Calculations on a (0001)-oriented surface of lithium hafnium chloride (Li2HfCl6) [#148] with r²SCAN+rVV10 yield an IE (semilocal DFT) of 8.32 eV and a CBM depth below vacuum (semi-local functional) of 3.85 eV.
Calculations on a (0001)-oriented surface of In4Ga8O15(AsO4)2 [#150] with r²SCAN+rVV10 yield an IE (semilocal DFT) of 9.62 eV and a CBM depth below vacuum (semi-local functional) of 7.98 eV.
Calculations on a (001)-oriented surface of Hf2TiGeO8 [#82] (against: Si) with r²SCAN+rVV10 yield an IE (semilocal DFT) of 8.02 eV and a CBM depth below vacuum (semi-local functional) of 4.30 eV.
With r²SCAN+rVV10, we obtain for a (0001)-oriented surface of K4Bi2Si2O7(CO3)2 [#166] (against: Si) (remark: the crystal distorts in a learned potential) an IE (semilocal DFT) of 4.78 eV and a CBM depth below vacuum (semi-local functional) of 0.84 eV.
With r²SCAN+U, we obtain for the (01-12) surface of Ra3Mo2O9 [R-3c] (against: GaAs) an IE (semilocal DFT) of 5.93 eV and a CBM depth below vacuum (semi-local functional) of 2.77 eV.
Calculations on a (001)-oriented surface of Ba2CuScO3Te [#129] with r²SCAN+D3 yield an IE (semilocal DFT) of 1.97 eV and a CBM depth below vacuum (semi-local functional) of 0.51 eV.
With r²SCAN+rVV10, we obtain for the (01-12) surface of LiAgF6 [R-3] (atoms: as cut) an IE (semilocal DFT) of 10.21 eV and a CBM depth below vacuum (semi-local functional) of 8.43 eV.
With r²SCAN+rVV10, we obtain for a (001)-oriented surface of bismuth zinc fluoride (BiZnF7) [#74] (remark: a learned potential puts a cut that couldn't be used 0.11 J/m² lower) an IE (semilocal DFT) of 9.33 eV and a CBM depth below vacuum (semi-local functional) of 7.74 eV.
Calculations on a (001)-oriented surface of K2Ba3Hf2O5ClF5 [#129] (against: CdTe) with r²SCAN+rVV10 yield an IE (semilocal DFT) of 5.18 eV and a CBM depth below vacuum (semi-local functional) of 1.08 eV.
With r²SCAN+rVV10, we obtain for a (0001)-oriented surface of NaLaSi2Te2O12 [#149] an IE (semilocal DFT) of 6.54 eV and a CBM depth below vacuum (semi-local functional) of 2.41 eV.
Calculations on a (010)-oriented surface of double perovskite La2MgZrO6 (against: GaAs) with r²SCAN yield an IE (semilocal DFT) of 6.29 eV and a CBM depth below vacuum (semi-local functional) of 1.44 eV.
Calculations on the (001) surface of Ba2MgTe3 [Pnma] with r²SCAN+rVV10 (remark: from the mean of two faces 0.8 eV apart) yield an IE (semilocal DFT) of 4.84 eV and a CBM depth below vacuum (semi-local functional) of 2.97 eV.